First-principles data

Formula; Space group; Theory; Density [g/cm³]; Cohesive energy per atom [eV/atom]
SrGe2O; R3m; r2SCAN; 4.84; 4.52